Calculated properties

CHC/Co(0001) adsorption system
functional: r2SCAN+rVV10//rev-vdW-DF2
remark: the same calculation in rev-vdW-DF2 missed its lab check
formation energy with CH4(g) and H2(g) as reference states: 2.75 eV

pristine Cu(111), reaction HfCp(NMe2)3 → Hf(C5H5)(NMe2)2* + NMe2* (HfCp(NMe2)3 = (cyclopentadienyl)tris(dimethylamido)hafnium) at a full inhibitor layer of methanesulfonic acid (bound by MeSO3H → CH3SO3* + ½ H2; 5.4 per nm²), less one molecule per cell,, 1.48 nm² cell
functional: optB88-vdW//r2SCAN+rVV10
remark: not checked against measurements; an unconfirmed saddle; the inhibitors move aside, over an unknown barrier; the reference layer relaxed to a lower form
transition-state energy relative to the separated reactants: 0.57 eV
activation energy Ea referenced to the adsorbed state: 1.62 eV
ETS(inhibited) − ETS(uninhibited), each at its best site: 0.96 eV

wurtzite-phase AlN(0001) capacitor with SrO-terminated SrIrO3(001) top and bottom electrodes shorted together, 8 cation planes thick, cubic perovskite SrIrO3 strained to fit the film, abrupt single-domain model
functional: spin-polarized r2SCAN+rVV10 on geometries relaxed without spin
remark: the same calculation in HSE06 missed its lab check; an electrode reconstructed; carriers spilled into the film in r2SCAN+rVV10, so barriers and fields reflect a pinned band edge, not the interface
Schottky barrier for electrons ΦBn (P away from the contact): 4.97 eV
n-type Schottky barrier with polarisation pointing towards the interface: 1.94 eV
p-type Schottky barrier with polarisation pointing away from the interface: -0.14 eV
EF − EV at the interface that the polarisation points towards: 2.89 eV

gas-phase ligand exchange Ir(acac)(CO)2 + AlI3 → IrI(CO)2 + Al(acac)I2, acac: acetylacetonate
functional: ωB97X-D3(BJ)
d(Ir-O) for the reacting bond of reactant 1: 2.04 angstrom
Mayer bond order of the reacting Ir-O bond in the first reactant: 0.94
first reactant's Hirshfeld charge on iridium: 0.09 e
Al–I interatomic distance for the bond undergoing reaction in the second reactant: 2.43 angstrom
BO_Mayer(Al–I) of the reacting bond in reactant 2: 1.29
q_Hirshfeld(Al) in reactant 2: 0.35 e

NiSi (space group Pnma), dissolved Au, rich limits set by the pure elements or spontaneous vacancies, ignoring other compounds
functional: PBEsol on r2SCAN geometries
remark: the same calculation in r2SCAN missed its lab check
equilibrium activation energy for diffusion by the Si vacancy mechanism, relative to its most stable site (Ni-rich limit): 2.27 eV
equilibrium activation energy Q for diffusion via Si vacancies in the Si-rich limit, measured from its lowest-energy site: 4.65 eV

hydroxylated wurtzite ZnO(10-10), with 3.0 terminal OH, 3.0 bridging OH and 3.0 H2O per nm², band of the wag of OH2 bonded to Zn (mixed with the rock of OH2 bonded to Zn; 4 modes per cell), 1.3 nm² cell
functional: GGA-PBEsol
remark: not checked against measurements
IR intensity per cell with the field normal to the surface: 240 km/mol

the reaction Ru(cyclo[CCHCHCHCH])(Cp)* → Ru(Cp)* + cyclo[CCHCHCHCH]* on Ru(0001)
functional: r2SCAN+rVV10//rev-vdW-DF2
remark: this method puts whole depositions too far uphill
ΔE of reaction with adsorbates at infinite separation: 0.43 eV

single Re atom on free-standing graphene with a six-atom vacancy (one ring removed) whose 6 edge atoms are substituted by O, where it lands
functional: r2SCAN+rVV10
Bader charge on the Re atom: 0.07 e
atomic moment of rhenium by Hirshfeld analysis: 4.98 μB
total magnetic moment: 5 μB
r_min(Re–O): 3.62 angstrom

gas-phase ion-pair formation e⁻ + Zr(OEt) → Zr⁺ + OEt⁻ + e⁻
functional: B2GP-PLYP-D3(BJ)//ωB97X-D3(BJ)
remark: not checked against measurements; spin-contaminated; an atom's spin-orbit lowering may be too small
reaction threshold energy from thermochemistry at 0 K: 9.75 eV

gaseous IrO2Cl, name: chlorodioxoiridium
functional: binary-encounter-Bethe (BEB) theory on Hartree-Fock orbitals with an ωB97M-V threshold
remark: not checked against measurements; its ionization threshold is unsure; Hartree-Fock's electronic state may differ from DFT's
maximum total electron-impact ionization cross section: 9.40 Å²
electron energy at which the ionization cross section peaks: 90 eV

beta-gallium(III) oxide (space group C2/m), nitrogen–vacancy defect pair (N_O–V_Ga), charge +3, spin 1/2, on the Ga site with 4 O at a mean 1.84 Å and the O site with 3 Ga at a mean 1.91 Å, about Cs symmetry
functional: PBEsol on HSE06 geometries
total spin population on the Ga atoms: 0.04 electrons
total spin population on the N atoms: 0.42 electrons
total spin population on the O atoms: 0.54 electrons

elementary step *SiN → *N + *Si on the Si-terminated tetragonal MoSi2(112) surface
functional: harmonic transition-state theory on rev-vdW-DF2
remark: this method missed its lab check on barriers; the surface itself rearranges; the saddle has no imaginary mode on a rigid slab
base-10 logarithm of the forward reaction rate constant in s⁻¹ at 200 °C: 7.0
base-10 logarithm of the forward reaction rate constant in s⁻¹ at 300 °C: 8.1
base-10 logarithm of the forward reaction rate constant in s⁻¹ at 400 °C: 8.8
log10 kb (s⁻¹ per site, unit coverages) at 300 °C: 8.3